DFT-r2SCAN predicts that CuMoO4-III (space group P-1, triclinic) has a rms displacement at 298 K (Cu, a) of 0.088 Å, a rms displacement at 298 K (Cu, b) of 0.081 Å, a rms displacement at 298 K (Cu, c) of 0.102 Å, a rms displacement at 298 K (Mo, a) of 0.068 Å, a rms displacement at 298 K (Mo, b) of 0.070 Å and a rms displacement at 298 K (Mo, c) of 0.077 Å.
DFT-r2SCAN gives CaRu2P2 (space group I4/mmm, tetragonal) a rms displacement at 298 K (Ca, c) of 0.078 Å, a rms displacement at 298 K (Ca, perpendicular to c) of 0.093 Å, a rms displacement at 298 K (Ru, c) of 0.084 Å, a rms displacement at 298 K (Ru, perpendicular to c) of 0.052 Å, a rms displacement at 298 K (P, c) of 0.087 Å and a rms displacement at 298 K (P, perpendicular to c) of 0.063 Å.
r2SCAN+U gives VMoF6 (space group R-3) a rms displacement at 298 K (V, c) of 0.079 Å, a rms displacement at 298 K (V, perpendicular to c) of 0.083 Å, a rms displacement at 298 K (Mo, c) of 0.078 Å, a rms displacement at 298 K (Mo, perpendicular to c) of 0.082 Å, a rms displacement at 298 K (F, c) of 0.118 Å and a rms displacement at 298 K (F, perpendicular to c) of 0.111 Å.
r2SCAN+U gives Fe3BO6 (space group Pnma) a rms displacement at 298 K (Fe, a) of 0.063 Å, a rms displacement at 298 K (Fe, b) of 0.063 Å, a rms displacement at 298 K (Fe, c) of 0.066 Å, a rms displacement at 298 K (B, a) of 0.067 Å, a rms displacement at 298 K (B, b) of 0.066 Å and a rms displacement at 298 K (B, c) of 0.058 Å.
r2SCAN+rVV10 gives Ca2MgBi2 (space group Cmc21, orthorhombic) a rms displacement at 298 K (Bi, a) of 0.096 Å, a rms displacement at 298 K (Bi, b) of 0.111 Å and a rms displacement at 298 K (Bi, c) of 0.151 Å.
DFT-r2SCAN predicts that InAlRuO6 (space group P-31c, trigonal) has a rms displacement at 298 K (O, c) of 0.076 Å and a rms displacement at 298 K (O, perpendicular to c) of 0.071 Å.
r2SCAN+rVV10 predicts that WSeS (space group P-6m2) has a rms displacement at 298 K (W, c) of 0.074 Å, a rms displacement at 298 K (W, perpendicular to c) of 0.058 Å, a rms displacement at 298 K (Se, c) of 0.078 Å, a rms displacement at 298 K (Se, perpendicular to c) of 0.068 Å, a rms displacement at 298 K (S, c) of 0.078 Å and a rms displacement at 298 K (S, perpendicular to c) of 0.072 Å.
DFT-r2SCAN predicts that kusachiite (Bi2CuO4) has a rms displacement at 298 K (Bi, c) of 0.093 Å, a rms displacement at 298 K (Bi, perpendicular to c) of 0.087 Å, a rms displacement at 298 K (Cu, c) of 0.092 Å, a rms displacement at 298 K (Cu, perpendicular to c) of 0.081 Å, a rms displacement at 298 K (O, c) of 0.107 Å and a rms displacement at 298 K (O, perpendicular to c) of 0.093 Å.
DFT-r2SCAN predicts that KCaF3 (space group Pnma) has a rms displacement at 298 K (K, a) of 0.141 Å, a rms displacement at 298 K (K, b) of 0.151 Å, a rms displacement at 298 K (K, c) of 0.143 Å, a rms displacement at 298 K (Ca, a) of 0.092 Å, a rms displacement at 298 K (Ca, b) of 0.094 Å and a rms displacement at 298 K (Ca, c) of 0.094 Å.
DFT-r2SCAN gives Na4Cd2Si3O10 (space group C2/c, monoclinic) a rms displacement at 298 K (Na, a) of 0.129 Å, a rms displacement at 298 K (Na, b) of 0.112 Å, a rms displacement at 298 K (Na, c) of 0.131 Å, a rms displacement at 298 K (Cd, a) of 0.098 Å, a rms displacement at 298 K (Cd, b) of 0.090 Å and a rms displacement at 298 K (Cd, c) of 0.087 Å.
DFT-r2SCAN gives Ta2Mo2C3 (space group C2/m, monoclinic) a rms displacement at 298 K (C, a) of 0.061 Å, a rms displacement at 298 K (C, b) of 0.058 Å and a rms displacement at 298 K (C, c) of 0.061 Å.
r2SCAN+U gives Al3CrO6 (space group Pc) a rms displacement at 298 K (Al, a) of 0.055 Å, a rms displacement at 298 K (Al, b) of 0.054 Å, a rms displacement at 298 K (Al, c) of 0.056 Å, a rms displacement at 298 K (Cr, a) of 0.049 Å, a rms displacement at 298 K (Cr, b) of 0.048 Å and a rms displacement at 298 K (Cr, c) of 0.048 Å.
r2SCAN+rVV10 gives DySI (space group Pmmn) a rms displacement at 298 K (I, a) of 0.117 Å, a rms displacement at 298 K (I, b) of 0.228 Å and a rms displacement at 298 K (I, c) of 0.127 Å.
DFT-r2SCAN gives CaAgTeF (space group P4/nmm, tetragonal) a rms displacement at 298 K (Ag, c) of 0.142 Å, a rms displacement at 298 K (Ag, perpendicular to c) of 0.136 Å, a rms displacement at 298 K (Ca, c) of 0.119 Å, a rms displacement at 298 K (Ca, perpendicular to c) of 0.103 Å, a rms displacement at 298 K (Te, c) of 0.100 Å and a rms displacement at 298 K (Te, perpendicular to c) of 0.104 Å.
DFT-r2SCAN predicts that AgO (space group P21/c) has a rms displacement at 298 K (Ag, a) of 0.111 Å, a rms displacement at 298 K (Ag, b) of 0.121 Å, a rms displacement at 298 K (Ag, c) of 0.109 Å, a rms displacement at 298 K (O, a) of 0.111 Å, a rms displacement at 298 K (O, b) of 0.116 Å and a rms displacement at 298 K (O, c) of 0.098 Å.
DFT-r2SCAN gives Ag2GeO3 (space group Cmc21, orthorhombic) a rms displacement at 298 K (Ag, a) of 0.166 Å, a rms displacement at 298 K (Ag, b) of 0.158 Å, a rms displacement at 298 K (Ag, c) of 0.167 Å, a rms displacement at 298 K (Ge, a) of 0.112 Å, a rms displacement at 298 K (Ge, b) of 0.081 Å and a rms displacement at 298 K (Ge, c) of 0.090 Å.
DFT-r2SCAN predicts that LaNiIn4 (space group Cmcm) has a rms displacement at 298 K (La, a) of 0.086 Å, a rms displacement at 298 K (La, b) of 0.088 Å, a rms displacement at 298 K (La, c) of 0.104 Å, a rms displacement at 298 K (Ni, a) of 0.097 Å, a rms displacement at 298 K (Ni, b) of 0.094 Å and a rms displacement at 298 K (Ni, c) of 0.092 Å.
DFT-r2SCAN gives BaUO2(PO4)F (space group P21/c, monoclinic) a rms displacement at 298 K (P, a) of 0.075 Å, a rms displacement at 298 K (P, b) of 0.080 Å, a rms displacement at 298 K (P, c) of 0.095 Å, a rms displacement at 298 K (O, a) of 0.120 Å, a rms displacement at 298 K (O, b) of 0.113 Å and a rms displacement at 298 K (O, c) of 0.124 Å.
DFT-r2SCAN gives Cu2MgSnS4 (space group I-42m) a rms displacement at 298 K (Cu, c) of 0.137 Å, a rms displacement at 298 K (Cu, perpendicular to c) of 0.131 Å, a rms displacement at 298 K (Mg, c) of 0.119 Å, a rms displacement at 298 K (Mg, perpendicular to c) of 0.109 Å, a rms displacement at 298 K (Sn, c) of 0.094 Å and a rms displacement at 298 K (Sn, perpendicular to c) of 0.097 Å.
DFT-r2SCAN predicts that Ba6Lu2W3O18 (space group R-3m, rhombohedral) has a rms displacement at 298 K (O, c) of 0.093 Å and a rms displacement at 298 K (O, perpendicular to c) of 0.095 Å.
DFT-r2SCAN predicts that Rb2(NH3)2C2 (space group C2/m, monoclinic) has a rms displacement at 298 K (N, a) of 0.184 Å, a rms displacement at 298 K (N, b) of 0.178 Å, a rms displacement at 298 K (N, c) of 0.175 Å, a rms displacement at 298 K (H, a) of 0.217 Å, a rms displacement at 298 K (H, b) of 0.203 Å and a rms displacement at 298 K (H, c) of 0.210 Å.
DFT-r2SCAN predicts that γ-CuTi-type TiAg has a rms displacement at 298 K (Ti, c) of 0.074 Å, a rms displacement at 298 K (Ti, perpendicular to c) of 0.071 Å, a rms displacement at 298 K (Ag, c) of 0.090 Å and a rms displacement at 298 K (Ag, perpendicular to c) of 0.087 Å.
DFT-r2SCAN gives Hf2ZrNi4Sb4 (space group I-42m, tetragonal) a rms displacement at 298 K (Hf, c) of 0.062 Å, a rms displacement at 298 K (Hf, perpendicular to c) of 0.062 Å, a rms displacement at 298 K (Zr, c) of 0.065 Å, a rms displacement at 298 K (Zr, perpendicular to c) of 0.062 Å, a rms displacement at 298 K (Ni, c) of 0.070 Å and a rms displacement at 298 K (Ni, perpendicular to c) of 0.070 Å.
r2SCAN+rVV10 gives Ag2CdSnS4 (space group Pmn21) a rms displacement at 298 K (Sn, a) of 0.118 Å, a rms displacement at 298 K (Sn, b) of 0.124 Å, a rms displacement at 298 K (Sn, c) of 0.121 Å, a rms displacement at 298 K (S, a) of 0.151 Å, a rms displacement at 298 K (S, b) of 0.140 Å and a rms displacement at 298 K (S, c) of 0.141 Å.
r2SCAN+rVV10 predicts that Sr5Bi2O2 (space group P4/mmm, tetragonal) has a rms displacement at 298 K (Sr, c) of 0.113 Å, a rms displacement at 298 K (Sr, perpendicular to c) of 0.104 Å, a rms displacement at 298 K (Bi, c) of 0.099 Å, a rms displacement at 298 K (Bi, perpendicular to c) of 0.103 Å, a rms displacement at 298 K (O, c) of 0.092 Å and a rms displacement at 298 K (O, perpendicular to c) of 0.101 Å.
DFT-r2SCAN predicts that Li2ZrTeO6 (space group R3, rhombohedral) has a rms displacement at 298 K (Li, c) of 0.154 Å, a rms displacement at 298 K (Li, perpendicular to c) of 0.103 Å, a rms displacement at 298 K (Zr, c) of 0.058 Å, a rms displacement at 298 K (Zr, perpendicular to c) of 0.059 Å, a rms displacement at 298 K (Te, c) of 0.049 Å and a rms displacement at 298 K (Te, perpendicular to c) of 0.050 Å.
DFT-r2SCAN predicts that CsK2PdF5 (space group P4/mbm, tetragonal) has a rms displacement at 298 K (F, c) of 0.144 Å and a rms displacement at 298 K (F, perpendicular to c) of 0.155 Å.
r2SCAN+U predicts that CdZnCo2F8 (space group Cmmm, orthorhombic) has a rms displacement at 298 K (Cd, a) of 0.126 Å, a rms displacement at 298 K (Cd, b) of 0.085 Å, a rms displacement at 298 K (Cd, c) of 0.079 Å, a rms displacement at 298 K (Zn, a) of 0.101 Å, a rms displacement at 298 K (Zn, b) of 0.092 Å and a rms displacement at 298 K (Zn, c) of 0.078 Å.
DFT-r2SCAN predicts that alpha-Dy2S3 has a rms displacement at 298 K (Dy, a) of 0.077 Å, a rms displacement at 298 K (Dy, b) of 0.071 Å, a rms displacement at 298 K (Dy, c) of 0.086 Å, a rms displacement at 298 K (S, a) of 0.079 Å, a rms displacement at 298 K (S, b) of 0.081 Å and a rms displacement at 298 K (S, c) of 0.084 Å.
DFT-r2SCAN predicts that monoclinic PrAl3(BO3)4 has a rms displacement at 298 K (B, a) of 0.065 Å, a rms displacement at 298 K (B, b) of 0.060 Å, a rms displacement at 298 K (B, c) of 0.068 Å, a rms displacement at 298 K (O, a) of 0.074 Å, a rms displacement at 298 K (O, b) of 0.068 Å and a rms displacement at 298 K (O, c) of 0.078 Å.
DFT-r2SCAN predicts that Rb2LiGaF6 (space group R-3m) has a rms displacement at 298 K (Rb, c) of 0.119 Å, a rms displacement at 298 K (Rb, perpendicular to c) of 0.110 Å, a rms displacement at 298 K (Li, c) of 0.127 Å, a rms displacement at 298 K (Li, perpendicular to c) of 0.147 Å, a rms displacement at 298 K (Ga, c) of 0.082 Å and a rms displacement at 298 K (Ga, perpendicular to c) of 0.090 Å.
DFT-r2SCAN predicts that ZnRhF7 (space group Imma, orthorhombic) has a rms displacement at 298 K (F, a) of 0.150 Å, a rms displacement at 298 K (F, b) of 0.168 Å and a rms displacement at 298 K (F, c) of 0.176 Å.